Compound  Space group  Case  Method  Remark  Result
ZnGa2Se2S2  C2  -  DFT-r2SCAN  signs depend on the cell's orientation  piezoelectric coefficient e14 -0.02 C m⁻²; piezoelectric coefficient e16 0.11 C m⁻²; piezoelectric coefficient e21 0.12 C m⁻²; piezoelectric coefficient e22 0.02 C m⁻²; piezoelectric coefficient e23 -0.08 C m⁻²; piezoelectric coefficient e25 0.00 C m⁻²
C5H12CuIN2S  P-1  n-type carriers  HSE06 + spin-orbit coupling  -  Seebeck coefficient at 600 K and a carrier concentration of 1e+18 cm⁻³ -687 μV K⁻¹; Seebeck coefficient at 600 K and a carrier concentration of 1e+19 cm⁻³ -489 μV K⁻¹; Seebeck coefficient at 600 K and a carrier concentration of 1e+20 cm⁻³ -297 μV K⁻¹; Seebeck coefficient at 600 K and a carrier concentration of 1e+21 cm⁻³ -125 μV K⁻¹
PKU-5 (Al4B6O15)  -  -  DFT-r2SCAN  -  fixed-lattice dE_CBM/dT at 300 K -0.29 meV/K; CBM ZPR (fixed lattice) -366 meV; CBM renormalization at 300 K without thermal expansion -402 meV
MgSn2O5  Cmcm  at T = 600 K  DFT-r2SCAN  -  lattice thermal conductivity along the a axis 5.2 W m⁻¹ K⁻¹; κph ∥ b 4.5 W m⁻¹ K⁻¹; κph ∥ c 5.0 W m⁻¹ K⁻¹
manganese(IV) sulfate (Mn(SO4)2)  C2/m  -  r2SCAN+U+rVV10  -  phonon cutoff frequency 1381 cm^-1; ωLO,max at Γ 1380 cm^-1
In2Ga3P3S3  Pmm2  at T = 600 K  DFT-r2SCAN  -  lattice thermal conductivity along the a axis 4.9 W m⁻¹ K⁻¹; κph ∥ b 1.6 W m⁻¹ K⁻¹; κph ∥ c 2.5 W m⁻¹ K⁻¹
CsLiSeO4  P31c  -  DFT-r2SCAN  -  phonon cutoff frequency 924 cm^-1; average phonon frequency 353 cm^-1; TD derived from the average phonon frequency 677 K; maximum phonon gap width Δω_max 368 cm^-1; zero-point energy (ZPE) 65.6 meV atom⁻¹; isochoric specific heat capacity (298 K) 0.469 J g⁻¹ K⁻¹
Ag2MnGeSe4  Pmn2_1  -  r2SCAN+rVV10 and PBEsol+U  -  elastic stiffness C44 11.6 GPa; elastic stiffness C55 10.6 GPa; elastic stiffness C66 8.8 GPa
KDyS2  R-3m  p-type conduction  r2SCAN + spin-orbit coupling  -  peak thermoelectric power factor per relaxation time at 300 K 7.8 ×10¹⁰ W/(m K² s); peak thermoelectric power factor per relaxation time at 600 K 20 ×10¹⁰ W/(m K² s); peak thermoelectric power factor per relaxation time at 900 K 40 ×10¹⁰ W/(m K² s)
RbZn(HSeO3)2Br  P2/c  -  DFT-r2SCAN  -  strongest IR peak position 3137 cm^-1; highest infrared intensity among the vibrational modes 3882 km/mol; infrared intensity sum 9045 km/mol; highest LO frequency of the IR-active modes 3188 cm^-1
TiNb3Ir4  P4/mmm  -  PBEsol + spin-orbit coupling  -  superconducting pairing gap 0.96 meV; relative width of the superconducting gap distribution 82 %; London penetration length 48 nm; coherence length in the superconducting state 55 nm; phonon-enhanced Sommerfeld coefficient 29 mJ/(K² mol of formula units); spin-summed Fermi-level DOS 0.78 per eV per atom
Ga4SnO8  C2/m  p-type conduction  r2SCAN + spin-orbit coupling  -  Seebeck coefficient at 900 K and a carrier concentration of 1e+18 cm⁻³ 814 μV K⁻¹; Seebeck coefficient at 900 K and a carrier concentration of 1e+19 cm⁻³ 615 μV K⁻¹; Seebeck coefficient at 900 K and a carrier concentration of 1e+20 cm⁻³ 417 μV K⁻¹; Seebeck coefficient at 900 K and a carrier concentration of 1e+21 cm⁻³ 220 μV K⁻¹